crystal, space group, method, r²SCAN bandgap including SOC [eV]
Ac2Cl7K, R-3m, r²SCAN + spin-orbit coupling, 5.57